Simulation summary

Compound	Space group	Case	Method	Effective mass of electrons [mₑ]
Ba$_{3}$HfTi$_{2}$O$_{9}$	P4/mmm, no. 123	-	LDA	0.61
lithium bismuthate	C2/c, no. 15	-	mBJ	0.59
strontium aluminum tantalate	P4/mmm, no. 123	+2% biaxial strain parallel to (001)	LDA	0.42
cobalt niobate	P4$_{2}$/mnm, no. 136	-	PBE+U	1.80
PbCdTe$_{2}$	P3m1, no. 156	at 1 GPa	LDA	0.28
CdInGaO4	Imma	-2.25% biaxial strain in the (100) plane, other dimensions held	LDA	0.17
InAlSb2	R3m	+0.75% biaxial strain in the (0001) plane	SCAN	0.04
aluminum monosulfide	P6$_{3}$mc, no. 186	-	PBEsol+D3(BJ)	0.55